[PBEsol + harmonic transition-state theory on rescaled r2SCAN geometries and vibrations] TiAl (P4/mmm, no. 123), O_i migration, in the fastest direction, nearly isotropic (remark: not checked against measurements; run without spin, though r2SCAN would give the crystal moments; a lower path may have been missed; reaching this path from the most stable site may cost more): base-10 logarithm of the diffusivity D (m²/s) at 100 °C = -22.6, base-10 logarithm of the diffusivity D (m²/s) at 400 °C = -15.3, base-10 logarithm of the diffusivity D (m²/s) at 800 °C = -11.8, effective activation energy of diffusivity, −kB d(ln D)/d(1/T), at 400 °C = 1.22 eV, common logarithm of the diffusion frequency factor D₀ in m²/s at 400 °C = -6.1
[GGA-PBEsol] TiO2 (anatase, 8 f.u.) with 2 of the Ti sites occupied by Al and 1 of the O sites vacant, lowest arrangement found, (101) film at -2% biaxial strain, space group P-1, the ideal anatase cell's axes, single domain at 0 K and fixed strain (remark: the same calculation in r2SCAN+rVV10 missed its lab check; the anatase cell is partly reconstructed; functionals give different space groups; for one orientation of the dopants): out-of-plane εr between E = −1 and +1 MV/cm = 17.1, out-of-plane polarization change ΔP⊥ under an applied field of 1 MV/cm = 1.43 μC cm⁻², electrostatic energy density stored at 1 MV/cm along the film normal = 0.72 J/cm³
[r²SCAN] MoSi2 (I4/mmm, no. 139), Ru replacing Si (remark: not checked against measurements; may not be converged with the cell's size): Ru impurity formation energy, referenced to bulk Ru and bulk Si = 3.55 eV
[B2GP-PLYP-D3(BJ)//ωB97X-D3(BJ)] e + TaF3(OH) → F + TaF2(OH)+ + 2e (dissociative ionization, gas phase) (remark: not checked against measurements): thermodynamic threshold energy at 0 K = 13.19 eV
[HSE] 4H-SiC (P6_3mc, no. 186), Ge replacing Si complexed with the Si vacancy, in the lowest form on its migration path (remark: a rival form or path lies close; the pair may not be bound; the supercell may bias an open shell's anisotropy; not checked against measurements): lowest principal value of the force dipole tensor at defect charge q = 0 (positive when it dilates the crystal) = -22.4 eV, second-largest principal component of the elastic dipole tensor for charge state 0 (positive if the defect expands the lattice) = -10.3 eV, largest principal value of the elastic dipole tensor in charge state 0 (positive for lattice expansion) = 5.5 eV
[transition-state theory on r2SCAN+rVV10] a-Al2O3 slab with 7.2 surface OH per nm², Mo(CO)6 adsorbed on a full inhibitor layer of 1,3-dimethylimidazol-2-ylidene (bound by IMe → IMe*; 0.9 per nm²), 1.11 nm² cell (remark: not checked against measurements; one patch of a glass that a learned potential made; the slab has a lower form; with estimated vibrations): molecular desorption activation energy from the local Arrhenius slope at 250 °C = 0.75 eV, log10 of the pre-exponential for desorption of the adsorbed molecule without reaction, in s⁻¹, at 250 °C = 16.4, log10 of the molecular desorption rate constant in s⁻¹ at 150 °C = 7.4, log10 of the molecular desorption rate constant in s⁻¹ at 250 °C = 9.2, log10 of the molecular desorption rate constant in s⁻¹ at 350 °C = 10.3
[transition-state theory on HSE06-D3(BJ)//r2SCAN+rVV10] Si0.5Ge0.5(100), with OH on each dimer's Si and H on its Ge, on alternate sides of the row, aniline adsorbed, 1.22 nm² cell, gas at 10 Pa (remark: not checked against measurements; one random arrangement of the alloy): log10 of the equilibrium fractional coverage by the intact molecule at 250 °C, ignoring reactions = -6.3
[harmonic transition-state theory on r2SCAN+rVV10//rev-vdW-DF2] cleavage of iodine from surface-bound SiBr2I, with SiBr2 and I both staying adsorbed, on NbSi2(10-12) terminated by silicon (remark: the same calculation in rev-vdW-DF2 missed its lab check on barriers): 200 °C forward rate constant, log10(k/s⁻¹) = 11.8, 300 °C forward rate constant, log10(k/s⁻¹) = 11.9, 400 °C forward rate constant, log10(k/s⁻¹) = 12.0, log10 of the site-normalized backward rate constant in s⁻¹ at unit coverages, 300 °C = 7.1
[r2SCAN+rVV10//rev-vdW-DF2] AlH3Cl adsorbed on the Al/Sc-terminated Al3Sc(111) surface (remark: the same calculation in rev-vdW-DF2 missed its lab check; some starts fell apart, so it may be short-lived): formation energy (reference species: Al(s), HCl(g), H2(g)) = -1.92 eV
[RPBE//r2SCAN+rVV10] amorphous SiO2 with an areal OH density of 4.1 groups/nm², reaction O-H* + O-Ru(EtCp)* → (O)2Ru* + EtCpH (later ligand exchange; following O-H* + Ru(EtCp)(dmpd) → O-Ru(EtCp)* + Hdmpd; the grafted Ru is bonded to one O and one OH of the surface; dmpd = 2,4-dimethylpentadienyl), 1.45 nm² cell (remark: not checked against measurements; one patch of a glass that a learned potential made): reaction energy to separated products at the most favorable site found = 3.20 eV
[ωB97M-V//r2SCAN+rVV10] fluorinated (010)-oriented beta-phase Ga2O3, fluorine areal density 11.6×10¹⁴ cm⁻², reaction Ga* + 3 F* + CH3OH(g) → Ga vacancy + GaF2(OCH3)(g) + HF(g) at a top Ga atom (originally bonded to 3 F and 2 O), 1.37 nm² cell (remark: r2SCAN+rVV10 missed its lab check on which materials etch; the surface is metastable, as it has a lower form): overall reaction energy per atom removed = 5.11 eV
[LDA on r2SCAN+rVV10 geometries] free-standing (100) slab of monoclinic (P21/c) Hf0.5Zr0.5O2 with 6 cation layers, Hf and Zr in alternate planes, with 1 × (O replaced by NH) on each face per 27 Å² cell (remark: not checked against measurements): surface energy per unit area (mean of both faces, relative to the crystal and free NH3 and H2O at 0 K) = 2.48 J m⁻², energy measured from bulk monoclinic (P21/c) and reservoirs of free NH3 and H2O at 0 K = 707.0 meV per cation, surface functionalization energy per O replaced by NH (from the bare film, reactant NH3, byproduct H2O, negative if downhill) = 0.958 eV